DFT results

compound	case	functional	remark	formation energy relative to monoclinic P21/c bulk and gas-phase H2O at 0 K [meV per cation]
free-standing HfO2 slab (parent phase: monoclinic P21/c, orientation: (-111), cation layers: 2)	H2O uptake: 4 per 44 Å² per face	HSE06 on r2SCAN+rVV10 geometries	not checked against measurements	-209.5
free-standing Hf0.5Zr0.5O2 slab (parent phase: monoclinic P21/c, orientation: (-101), cation layers: 8)	alternating Hf/Zr layers, coverage of 2 H2O per 35 Å² surface cell on each side	r2SCAN+rVV10	not checked against measurements	62.5